Simulation summary

Calculations on the reaction O-H* + GeCl4 → O-GeCl3* + HCl (first ligand exchange) on α-cristobalite SiO2(101) with 4.9 single silanols per nm² (1.63 nm² cell) with r2SCAN+rVV10 (remark: this method missed its lab check on barriers; a higher saddle may lie on the way) yield an energy barrier relative to the adsorbed reactants of 0.80 eV, a saddle-point energy relative to the reactant asymptote of 0.35 eV, a reverse barrier from the adsorbed products of 0.74 eV and an effective activation barrier E_eff (maximum height of any state above any preceding state, desorption included) of 0.80 eV.
Calculations on an H atom (neighbours Zn at 1.67 Å (which has 2 O), Zn at 1.75 Å (4 O); nearest O at 2.66 and 2.82 Å; H at 1.80 Å) at an O vacancy holding two H (charge +1; as two H on metals; the missing O was bonded to 1 Ga and 2 Zn; nearest metals Zn at 1.7 Å, Zn at 2.6 Å, Ga at 3.5 Å, Zn at 3.5 Å and Zn at 3.5 Å) in glassy InGaZnO₄ with LAK on r2SCAN geometries (remark: a learned potential made the glass; this form is never the stable one in HSE06) yield a N_s↑ − N_s↓ in the atom's PAW sphere of 0.123 electrons.
With PBEsol ΔSCF on r2SCAN+rVV10 geometries, we obtain for a surface Ru atom (bonded to 9 Ru, and to C of the adsorbate; level with the adsorbate-free surface's top heavy atom; one of 3 alike) beside the adsorbed product of the step Ru(dmbd)(CO)3 → C9H9O3Ru* + H* (Ru(dmbd)(CO)3 dissociates at a C-H bond of one of the diene's methyls; dmbd = 2,3-dimethylbutadiene) on pristine Ru(0001) (θ = 0.99 nm⁻²) (remark: its lab check passed, but had no case like this; the product may have lower forms) a Ru 3d5/2 binding energy (referenced to the Fermi level, calibrated to one measured line) of 279.76 eV and a ΔBE(Ru 3d5/2) vs. the substrate peak of -0.23 eV.
Calculations on interstitial Hf in monoclinic HfO2 in P21/c (charge +4, atom: Hf with 7 O at 1.96 to 2.36 Å and 1 Hf at 2.67 Å, bonded to the defect's own Hf) with r2SCAN ΔSCF (remark: such values missed their lab check, which had only other elements; the frozen core may make Hf's shifts 10 to 20% too large) yield a binding-energy shift of the Hf 4f photoemission peak from its position in the defect-free material of 0.94 eV, an initial-state contribution to the Hf 4f core-level shift relative to the perfect crystal of 1.00 eV and a ΔE_B(Hf 4f) due to final-state effects (vs. the pristine host) of -0.06 eV.
Calculations on Al_3 on fully CH₃-terminated Si(111) (one CH₃ on each top Si atom) (unreacted on the surface) with DFT-PBEsol (remark: the same calculation in r2SCAN+rVV10 missed its lab check) yield an energy of the heaped or upright form less the flat-lying form of -0.06 eV.
Calculations on titanium at the symmetric [1̄11] tilt boundary Σ7 (321) of bcc molybdenum (Mo-site substitution, solute areal density 1.08 nm⁻²) with DFT-r2SCAN (remark: the solute's site lies off the boundary plane) yield a shortest Ti–Mo interatomic distance of 2.73 angstrom, a Q_Bader of solute Ti of 1.22 e and an expansion normal to the boundary relative to the clean boundary of 0.00 angstrom.
With transition-state theory on rev-vdW-DF2//r2SCAN+rVV10, we obtain for HfCl4 adsorbed on a full inhibitor layer of ethanol (bound by EtOH + OH* → C2H5O* + H2O; 4.5 per nm²) on hydroxylated m-ZrO₂(1̄11) with 4.5 bridging OH/nm² (A = 1.33 nm², P = 10 Pa) (remark: not checked against measurements; with estimated vibrations) a common logarithm of the fraction of sites occupied by the intact molecule at equilibrium at 250 °C, disregarding reactions of -10.1.
With r2SCAN+rVV10//rev-vdW-DF2, we obtain for an adlayer of atomic Mo on Si-terminated Mo5Si3(110) (1.01 nm² cell) (remark: not checked against measurements; lies above a mixture of thinner and denser layers in rev-vdW-DF2) a mean formation energy per adsorbate under Mo-rich conditions (μ_Mo of the bulk solid) at 4.0 nm⁻² of 1.13 eV, a mean formation energy per adsorbate under Mo-rich conditions (μ_Mo of the bulk solid) at 6.0 nm⁻² of 0.94 eV, a mean formation energy per adsorbate under Mo-rich conditions (μ_Mo of the bulk solid) at 8.0 nm⁻² of 0.90 eV, a mean formation energy per adsorbate under Mo-rich conditions (μ_Mo of the bulk solid) at 9.9 nm⁻² of 0.80 eV and a mean formation energy per adsorbate under Mo-rich conditions (μ_Mo of the bulk solid) at 11.9 nm⁻² of 0.67 eV.